crystal, space group, functional, incompressibility [GPa]
KSi3As3, Pbam, r²SCAN, 30